Computed values

crystal; symmetry; case; method; remark; result; experimental value
Ge2STe; Cm; (010) surface, 4.0 Å film; optB88-vdW; -; ionization potential 5.20 eV; -
AgCo(110) surface; P4/nmm; 5.8 Å film; PBE; doubtful: it includes the strain energy of another functional's geometry; specific surface energy 1.38 J m⁻²; -
AlGaO3(0001) surface; R-3; 17.7 Å film; PBEsol; -; ionization potential 6.66 eV; -
Tl2O; R-3m; -; PBE+D4; doubtful: it includes the strain energy of another functional's geometry; formation energy -0.57 eV atom⁻¹; formation enthalpy -178.7 kJ/mol (298 K)
ZnSe; I-4m2; neutral Zn vacancy, under -1% of biaxial strain in the (001) plane, 32-atom cell, Se-rich; PBE; -; defect formation enthalpy ΔH_f 1.79 eV; -
α-Sr2VO4; I4/mmm; -; r2SCAN; doubtful: it includes the strain energy of another functional's geometry; formation energy -3.07 eV atom⁻¹; -
ordered Ba0.5Ca0.5AlGa3; C222; -; PBE; -; formation energy -0.35 eV atom⁻¹; -
WTaO4; Cmmm; -; r2SCAN; -; "cell length a 7.025 Å; b-axis lattice constant 7.062 Å; cell parameter along the c axis 2.768 Å"; -
LaTiSi2; Pmn21; -; PBE; doubtful: it includes the strain energy of another functional's geometry; formation energy -0.59 eV atom⁻¹; -
CdHgTe2; P3m1; -; HSE06+D4; -; calculated minimum direct energy gap 0.663 eV; -
InAl2N2P; P3m1; neutral P vacancy, 24-atom cell; r2SCAN; -; "average nearest-neighbor outward relaxation at the defect site -0.113 Å; greatest distance moved by any host atom 0.200 Å"; -
Sn2HfTe4SSe; -; two-dimensional structure; PBEsol; -; "average nearest-neighbor distance ⟨d_NN⟩ 2.729 Å; vertical distance between the top and bottom atoms 3.625 Å; cell length a 3.758 Å; b-axis lattice constant 21.27 Å; average distance d_avg from S to the 3 nearest atoms 2.617 Å; average distance d_avg from Te to the 3 nearest atoms 2.934 Å"; -
MgO(110) surface; Fm-3m; 8.9 Å film; r2SCAN; -; calculated E_gap 2.62 eV; bulk MgO (rock-salt, Fm-3m): band gap 7.8 eV (approximate)
ZrPtGe2; Pmn21; (100) surface, 4.1 Å film; PBE; -; specific surface energy 1.07 J m⁻²; -
InScYN3; Imm2; -; SevenNet-l3i5 (machine-learned potential); -; bulk modulus 164 GPa; -
Ni2Al5; P63/mmc; -; PBE; -; "cell length a 7.850 Å; cell parameter along the c axis 7.478 Å"; -
Ru2P; Fm-3m; Ni substituting for Ru, 1 in 16; LAK; -; DOS near E_F (about ±0.4 eV) 1.005 states/eV per atom; -
PdPtSi2(010) surface; Pmc2_1; 18.0 Å film; optB86b-vdW; doubtful: it includes the strain energy of another functional's geometry; specific surface energy 2.22 J m⁻²; -
TiVO4; Pmn21; (010) surface, 3.7 Å film; r2SCAN; -; E_vac − E_CBM 4.74 eV; -
ordered In0.4Ga0.4Al0.2P(11-20) surface; R3m; 8.0 Å film; PBE; -; calculated minimum direct energy gap 1.597 eV; -
SiGe4C3; P-43m; -; GFN1-xTB (tight binding); -; highest phonon frequency at q = 0 for the cell used in the calculation 521.5 cm-1; -
α-CdSO4; Pmn21; (100) surface, 13.2 Å film; PBE+D3; -; E_vac − E_CBM 4.81 eV; -
Ta3Br8; P-3m1; two-dimensional structure, 2 layers; PBE+D3(BJ); -; DOS near E_F (about ±0.2 eV) 0.478 states/eV per atom; -
Al2InP3; P3m1; Pb at the In position (Pb_In), under -2.4% of biaxial strain in the (0001) plane ({111} on the underlying cubic axes), 1 in 4; revTPSS; doubtful: it includes the strain energy of another functional's geometry; ΔE_sub 1.67 eV; -